First-principles data

kesterite Ag2ZnGeS4 (I-4), on the lattice of Ag2ZnSiS4 / PET-MAD-S 1.6 (machine-learned potential) / lowest optical phonon at the zone centre (negative if imaginary) 22.02 cm⁻¹